{"formula": "cubic Na₂YAuCl₆", "sg": "Fm-3m, no. 225", "xc": "PBE", "calculated lowest direct band-gap energy E_dir [eV]": 2.336}
{"formula": "In2PAs", "sg": "R3m", "xc": "PBEsol", "formation energy from the elements [eV/atom]": -0.19}
{"formula": "C15 LaNi₂", "case": "(110) in-plane biaxial strain of +1%, no out-of-plane cell relaxation", "xc": "PBE", "average nearest-neighbor distance ⟨dNN⟩ [Å]": 2.766, "shortest La–neighbor distance in the first coordination shell [Å]": 3.064, "maximum first-shell La–neighbour separation r_max [Å]": 3.217}
{"formula": "Ga2AlPAs2", "sg": "Imm2", "case": "+1.2% uniaxial strain along [001]", "xc": "PBE", "lattice parameter a [Å]": 3.991, "b-axis length [Å]": 11.97, "cell parameter along the c axis [Å]": 5.726, "theoretical density [g/cm³]": 4.216, "average nearest-neighbor distance ⟨dNN⟩ [Å]": 2.427, "shortest P–neighbor distance in the first coordination shell [Å]": 2.398}
{"formula": "tetragonal ordered Ge₀.₅Si₀.₅O₂", "sg": "I4₁md, no. 109", "case": "+1.5% uniaxial deformation along [001]", "xc": "PBEsol", "mean transverse strain ε_trans [%]": -0.492}
{"formula": "rhombohedral TiRuO₃", "sg": "R3c, no. 161", "case": "at 5 GPa", "xc": "PBEsol", "lattice parameter a [Å]": 4.738, "cell parameter along the c axis [Å]": 15.13, "theoretical density [g/cm³]": 6.670, "average nearest-neighbor distance ⟨dNN⟩ [Å]": 1.956}
{"formula": "M'-type YTaO₄", "case": "+2% axial strain along [010] at fixed cross-section", "xc": "PBE", "remark": "doubtful: the k-points may have missed a band edge, or a crossing of bands", "CBM effective mass [m_0]": 1.93}
{"formula": "tetragonal NaSn₂", "sg": "I4/mmm, no. 139", "case": "lattice fixed to that of NaIn₂", "xc": "PW91", "electronic density of states near the Fermi level (within about 0.2 eV) [states/eV per atom]": 0.523, "Fermi velocity averaged over the Fermi surface [10⁵ m/s]": 8.670}